DFT results

compound, symmetry, system, functional, result
AlW2Mo5, I4/mmm, -, GGA-PBEsol, lowest optical phonon at the zone centre (negative if imaginary) 144.3 cm⁻¹
β-HfMo2O8, C2/c, "+2% biaxial strain in the (001) plane, other dimensions held", GGA-PBEsol, lowest optical phonon at the zone centre (negative if imaginary) 69.01 cm⁻¹; mean electronic relative permittivity 4.758; long-wavelength refractive index (mean over directions) 2.181
SrPt2Al9, P6/mmm, -, HSE06, lowest optical phonon at the zone centre (negative if imaginary) -101.4 cm⁻¹
FrLiHgS2, I-4m2, +0.75% shear deformation between [110] and [001], GGA-PBEsol, lowest optical phonon at the zone centre (negative if imaginary) 40.32 cm⁻¹
Be4IrIn, F-43m, -, GGA-PBEsol, lowest optical phonon at the zone centre (negative if imaginary) 168.2 cm⁻¹; mean lattice thermal conductivity at 300 K 9.823 W/(m K); mean lattice thermal conductivity at 300 K with a single isotope of each element 9.853 W/(m K)
CsLiMgO2, C2/m, -, MACE-MPA-0 (machine-learned potential), lowest optical phonon at the zone centre (negative if imaginary) 34.49 cm⁻¹
α-SrSiO3, -, biaxially strained by -1.6% in the (100) plane, PET-OMAD-S (machine-learned potential), lowest optical phonon at the zone centre (negative if imaginary) 84.89 cm⁻¹
NbTi3Ge2, I4mm, -, r²SCAN, lowest optical phonon at the zone centre (negative if imaginary) 117.2 cm⁻¹